DFT results

Task: estimate the ωB97M-V//r2SCAN+rVV10 result for the reaction C2H5S2* + H* → ethanedithiol at a full inhibitor layer of 1,2-ethanedithiol (bound by ethanedithiol + OH* → C2H5S2* + H2O; 3.3 per nm²) on amorphous HfO2 with 6.7 OH per nm² (1.19 nm² cell) (remark: r2SCAN+rVV10 missed its lab check on layers' densities and losses; one patch of a glass that a learned potential made).
Answer: activation energy (E_act) 0.93 eV, E_rxn, adsorbed final state 0.58 eV, overall reaction energy to the desorbed, non-interacting products 1.84 eV and ΔE_des (gaseous product) 1.25 eV

Task: estimate the optB88-vdW//r2SCAN+rVV10 result for the reaction HfCl4 → HfCl3* + Cl* at a full inhibitor layer of pyridine (bound by pyridine → C5H4N* + H*; 3.8 per nm²), less one molecule per cell, on bare C54-TiSi2(001) (1.57 nm² cell) (remark: not checked against measurements; a higher saddle may lie on the way; the slab has a lower form).
Answer: barrier height measured from the adsorbed state 1.60 eV

Q: What does HSE06-D3(BJ)//r2SCAN+rVV10 give for the reaction Mo(C6H6)2 → Mo(C6H6)* + C6H6 on amorphous MoO3, OH coverage 4.1 nm⁻² (native MoOx model) (1.46 nm² periodic slab model) (remark: r2SCAN+rVV10 missed its lab check on barriers; a higher saddle may lie on the way; a lower path may exist; from a constrained structure, not a true saddle; its electronic state is in doubt; one patch of a glass that a learned potential made; other bonds change too; the path was followed in a higher electronic state)?
A: The barrier height measured from the adsorbed state is 1.32 eV.

Task: estimate the optB88-vdW//r2SCAN+rVV10 result for the reaction Mo(CO)6 → Mo(CO)5* + CO on Si(100)(2×1) saturated with one NH2/H pair per dimer (all NH2 on one side of the row) (1.18 nm² periodic slab model) (remark: r2SCAN+rVV10 missed its lab check on barriers).
Answer: barrier height measured from the adsorbed state 1.32 eV and apparent barrier (transition state vs. separated reactants) 0.70 eV

Q: What does r2SCAN+rVV10 give for the reaction Mo(CO)2(NO)* + H2 → Mo(CO)(NO)(H2)* + CO on amorphous WO3 with 4.1 OH per nm² (a model of tungsten's native oxide), carrying the product of O-H* + Mo(MeCp)(CO)2(NO) → O-Mo(CO)2(NO)* + MeCpH (1.46 nm² periodic slab model) (remark: not checked against measurements; an approximate top, which may be no true saddle; includes a rearrangement of the surface; one patch of a glass that a learned potential made; the precursor's own reaction is doubtful)?
A: The barrier height measured from the adsorbed state is 1.51 eV.

Task: estimate the rev-vdW-DF2//r2SCAN+rVV10 result for the reaction MoCl5 → MoCl4* + Cl* at a full inhibitor layer of aniline (bound by aniline → C6H6N* + ½ H2; 3.3 per nm²) on bare Ru(10-10) (0.92 nm² cell) (remark: not checked against measurements; its electronic state is in doubt; r2SCAN+rVV10's magnetism here may be an artefact; the adsorbed precursor is ionized, so this holds only at about one per cell; the inhibitors move aside, over an unknown barrier).
Answer: barrier height measured from the adsorbed state 1.03 eV

Task: estimate the rev-vdW-DF2//r2SCAN+rVV10 result for the reaction [C6H6N]* + W(CO)6 → [C6H6N]W(CO)5* + CO at a full inhibitor layer of aniline (bound by aniline → C6H6N* + ½ H2; 4.5 per nm²) on clean (100) surface of TiN (1.78 nm² periodic slab model) (remark: not checked against measurements; from a constrained structure, not a true saddle; its electronic state is in doubt).
Answer: barrier height measured from the adsorbed state 5.69 eV

Q: What does r2SCAN+rVV10 give for the reaction Mo(PhEt)2 → MoC8H10* + C8H10* (Mo(PhEt)2 = bis(ethylbenzene)molybdenum) on clean Cu(111) surface (1.48 nm² periodic slab model) (remark: this method missed its lab check on barriers; crowded by its periodic images; the adsorbed molecule is an ion; the path was followed in a higher electronic state; the saddle may be that of another motion)?
A: The barrier height measured from the adsorbed state is 1.45 eV.

Task: estimate the r2SCAN+rVV10 result for the reaction Ru(dmpd)* + H2 → RuH(dmpd)* + H* (with that H on an atom that held the fragment) on amorphous Si3N4 with 4.3 NH2 and 4.3 NH per nm², carrying the product of N-H* + Ru(dmpd)2 → N-Ru(dmpd)* + Hdmpd (1.16 nm² periodic slab model) (remark: not checked against measurements; its edge-sharing tetrahedra may be unusually reactive; one patch of a glass that a learned potential made; the precursor's own reaction is doubtful; the slab has a lower form).
Answer: barrier height measured from the adsorbed state 0.53 eV, apparent barrier (transition state vs. separated reactants) 0.35 eV and ΔE_rxn (separated reactants → adsorbed products) -0.34 eV

Q: What does r2SCAN+rVV10 give for the reaction Ru(PhEt)(Et-chd) → RuC16H22(H)* (in which its Ru-C bond parts, with what it took from the surface in brackets; Ru(PhEt)(Et-chd) = (1-ethyl-1,4-cyclohexadiene)(ethylbenzene)ruthenium) on (101) surface of α-cristobalite SiO2 with 4.9 Si–H bonds per nm² (1.63 nm² periodic slab model) (remark: this method missed its lab check on barriers; a lower path may exist)?
A: The barrier height measured from the adsorbed state is 1.58 eV and the apparent barrier (transition state vs. separated reactants) is 0.95 eV.

Q: What does optB88-vdW//r2SCAN+rVV10 give for the reaction RuCp2 → C10H9Ru* + H* (by C-H scission, on the surface's metal atoms; RuCp2 = bis(cyclopentadienyl)ruthenium) on W(110) surface covered by half a monolayer of oxygen on triply coordinated sites in a (2×1) pattern (1.13 nm² periodic slab model) (remark: r2SCAN+rVV10 missed its lab check on barriers)?
A: The barrier height measured from the adsorbed state is 0.75 eV and the apparent barrier (transition state vs. separated reactants) is -0.01 eV.

Q: What does optB88-vdW//r2SCAN+rVV10 give for the reaction Ru(tmm)(CO)3 → Ru(tmm)(CO)2* + CO (Ru(tmm)(CO)3 = tricarbonyl(trimethylenemethane)ruthenium) on dimerized Ge(100)-(2×1) surface saturated with one H atom per dimer atom (1.28 nm² periodic slab model) (remark: r2SCAN+rVV10 missed its lab check on barriers)?
A: The barrier height measured from the adsorbed state is 1.51 eV and the apparent barrier (transition state vs. separated reactants) is 0.98 eV.